First-principles data

crystal, case, functional, remark, "net GPC (Mo, 100 °C) [atoms/nm²]", "net GPC (Mo, 200 °C) [atoms/nm²]", "net GPC (Mo, 300 °C) [atoms/nm²]", "net GPC (Mo, 400 °C) [atoms/nm²]"
"thermal (plasma-free) ALD of Mo on Mo(321), MoCl4 + H2O chemistry", "doses: 10 Pa for 2 s then 100 Pa for 10 s, with 5 s purges", a mean-field microkinetic model on r²SCAN+rVV10//rev-vdW-DF2 (worse than guessing on published processes), "this model missed its lab check; every site acts as a step edge in the model; saturation is unsure, as dense layers rebuild the surface; no growth of Mo, with solid MoCl2 favoured; that may be false, as this functional puts deposition too far uphill", 0.00, 0.00, 0.00, 0.00